[DFT (r2SCAN)] Ta2VB4 in Immm: formation energy = -0.80 eV per atom
[r2SCAN+rVV10] CaSn2Sb2 in R-3m: bulk modulus = 43 GPa
[DFT (r2SCAN)] LiSc3S4 in R-3m, #166, (01-15)-oriented surface: surface energy = 0.68 J/m²
[hybrid DFT (HSE06)] Ag2HfI6 in Fdd2, #43: calculated least direct gap = 2.57 eV
[hybrid DFT (HSE06)] TlIn2GaO5 in P63/mmc, #194: calculated band gap = 2.04 eV
[r2SCAN+rVV10] Ba2Ga6Sn9Sb2 in F-43m: net magnetic moment = 0.00 μB per atom
[DFT (r2SCAN)] Zn23Cr7TiSnN32 in Cm, #8: shear modulus = 66 GPa, Young's modulus = 175 GPa
[band alignment in G0W0 (on r2SCAN's bands)] La2GaN3 in C2/c, #15, (010)-oriented surface (remark: about 1.5 eV more on a face of like energy): ionisation energy by G0W0 = 3.04 eV, electron affinity by G0W0 = 0.37 eV